Computed values

Q: What does SevenNet-l3i5 (machine-learned potential) give for ordered Cs$_{0.25}$Rb$_{0.75}$BrF in Amm2, #38?
A: The G$_{VRH}$ is 6.58 GPa, the E$_{Hill}$ is 17.39 GPa, the highest zone-center phonon frequency of the computed cell is 293.7 cm^-1, the mixing energy relative to RbBrF and CsBrF in the I4/mmm structure is 3.913 meV/atom, the Poisson's ratio (Voigt–Reuss–Hill average) is 0.320 and the v$_L$ (polycrystal) is 2.610 km s⁻¹.

Q: What does PET-OMat-S (machine-learned potential) give for ordered Hf$_{0.75}$Ti$_{0.25}$RhSi in Pm, #6?
A: The G$_{VRH}$ is 84.60 GPa, the E$_{Hill}$ is 220.0 GPa, the highest zone-center phonon frequency of the computed cell is 389.1 cm^-1, the mixing energy relative to TiRhSi and HfRhSi in the Pnma structure is 2.934 meV/atom, the Poisson's ratio (Voigt–Reuss–Hill average) is 0.300 and the v$_L$ (polycrystal) is 5.485 km s⁻¹.

Q: What does r2SCAN meta-GGA give for tetragonal scheelite BiVO$_4$ in I4$_1$/a, #88?
A: The G$_{VRH}$ is 47.22 GPa, the E$_{Hill}$ is 127.4 GPa, the elastic modulus C$_{11}$ is 208.4 GPa, the elastic modulus C$_{12}$ is 133.2 GPa, the elastic modulus C$_{13}$ is 101.6 GPa and the elastic modulus C$_{33}$ is 185.8 GPa.

Task: estimate the PET-OMat-S (machine-learned potential) result for V$_6$Co$_5$Ir in Immm, #71.
Answer: G$_{VRH}$ 45.35 GPa, E$_{Hill}$ 126.1 GPa, highest zone-center phonon frequency of the computed cell 292.7 cm^-1, Poisson's ratio (Voigt–Reuss–Hill average) 0.390, v$_L$ (polycrystal) 5.364 km s⁻¹ and v$_t$ (polycrystal) 2.278 km s⁻¹